DFT results

* hexagonal Cd3S2Te (space group P63mc, No. 186), (10-10)-oriented surface, 7.4 Å thick film: HSE06 hybrid DFT electron affinity (EA) 3.91 eV
* tetragonal ZnBaSe2 (space group P42/m, No. 84), In incorporated on the Zn sublattice (InZn), substitution level 1/8: DFT (PBEsol) substitutional energy 1.69 eV
* monoclinic PtSn2ZrSe8 (space group C2, No. 5), 2D sheet, 1-layer slab: r2SCAN meta-GGA hole conductivity effective mass (directional harmonic mean) 0.387 mₑ
* monoclinic RuBa2O2Se2 (space group C2/m, No. 12), (010)-oriented surface, 4.0 Å thick film: HSE06 hybrid DFT electron affinity (EA) 2.86 eV
* cubic AlCuRhSc (space group F-43m, No. 216), (110)-oriented surface, 13.1 Å thick film: HISS computed energy band gap 0.00 eV
* tetragonal NiCs2H4 (space group I4/mmm, No. 139), (100)-oriented surface, 12.2 Å thick film: HSE06 hybrid DFT computed E_g (direct) 2.772 eV
* Sc4Co6InGa (space group P-3m1): DFT-LDA (remark: doubtful) DOS within ~0.4 eV of E_F 1.251 states/eV per atom, spin polarization near the Fermi level -6.26 %, largest local spin magnetic moment μ_spin 0.100 μB
* orthorhombic Cu2SiSe3 (space group Cmc21, No. 36): r2SCAN meta-GGA effective mass of electrons 0.13 mₑ
* CaZrO3 (calcium zirconate), (010)-oriented film, ca. 10 Å thick, in the ordered crystal's own setting, outermost Ca sites occupied by Zn: HISS computed energy band gap 4.49 eV
* tetragonal CuRuSc4 (space group P4/mmm, No. 123): r2SCAN meta-GGA computed energy band gap 0.00 eV
* trigonal Al3InP2Sb2 (space group P3m1, No. 156), (11-20)-oriented surface, 4.2 Å thick film: r2SCAN meta-GGA VBM depth below vacuum 5.67 eV
* triclinic RbSbF3Br (space group P-1, No. 2), (010)-oriented surface, 6.8 Å thick film: DFT (PBEsol) surface energy 0.15 J m⁻²